Ba5PtSb2 (Pnma), 121Sb Mössbauer spectrum
functional: r²SCAN+rVV10
δ(Sb) relative to InSb: 1.19 mm/s
nuclear quadrupole coupling constant of antimony: -2.34 mm/s
antimony electric field gradient (Vzz): 5.34 ×10²¹ V/m²
electric field gradient asymmetry η at the antimony nucleus: 0.17